DFT results

Crystal, Case, Functional, Remark, Mean net Bader charge on the cations of cation layer 1 [e], Mean net Bader charge on the cations of cation layer 2 [e], Mean net Bader charge on the cations of cation layer 3 [e], Mean net Bader charge on the cations of cation layer 4 [e], Mean net Bader charge on the cations of cation layer 5 [e], Mean net Bader charge on the cations of cation layer 6 [e]
ferroelectric Pca2_1 Hf0.5Zr0.5O2(001) film sandwiched between Ti-terminated TiN(111) electrodes under short-circuit conditions, "8 cation planes thick, ordered alloy, rock-salt TiN strained to fit the film, abrupt single-domain model, polarization counted from cubic fluorite, polarized from bottom to top, with one added O atom between cation planes 2 and 3 from the bottom, one per 79 Å², neutral cell, planes counted from the interface that the polarization points away from", r2SCAN+rVV10, not checked against measurements; the film became distorted at an interface, 2.28, 2.66, 2.68, 2.67, 2.67, 2.64